formula  space group  case  theory  remark  result  lab value
wulfenite (PbMoO4)  I41/a  -  r²SCAN  -  average lattice thermal conductivity at room temperature 1.306 W/mK; 300 K lattice thermal conductivity (LTC) transverse to the c axis 1.381 W/mK; c-axis lattice thermal conductivity at room temperature 1.156 W/mK; lattice thermal conductivity (κxx + κyy + κzz)/3 at room temperature with one isotope per element 1.310 W/mK  thermal conductivity = 1.5 W/(m K) (scheelite, single crystal, 298 K), thermal conductivity = 1.5 W/(m K) (along c)
BaCu2O2  I41/amd  at 3 GPa  r²SCAN  -  average lattice thermal conductivity at room temperature 3.574 W/mK; 300 K lattice thermal conductivity (LTC) transverse to the c axis 3.877 W/mK; c-axis lattice thermal conductivity at room temperature 2.967 W/mK; lattice thermal conductivity (κxx + κyy + κzz)/3 at room temperature with one isotope per element 3.595 W/mK  -
herzenbergite (SnS)  -  -2% [001] uniaxial strain  PET-OMat-S (machine-learned potential)  -  average lattice thermal conductivity at room temperature 1.536 W/mK; lattice thermal conductivity (κxx + κyy + κzz)/3 at room temperature with one isotope per element 1.551 W/mK  unstrained SnS (Pnma): thermal conductivity = 3.03 W/(m K) (single crystal, 298 K, lattice part, before Se alloying)
rhombohedral BN  -  -  r2SCAN+rVV10  doubtful: two programs disagree under rev-vdW-DF2  average lattice thermal conductivity at room temperature 265.1 W/mK; 300 K lattice thermal conductivity (LTC) transverse to the c axis 392.6 W/mK; c-axis lattice thermal conductivity at room temperature 10.26 W/mK  BN (cubic, F-43m): thermal conductivity = 740 W/(m K) (296 K); BN (h-BN, P63/mmc): thermal conductivity = 602 W/(m K) (in the basal plane, 298 K, trilayer, uncertainty 247); BN (hexagonal, P63/mmc): thermal conductivity = 3 W/(m K) (along c, approximate value)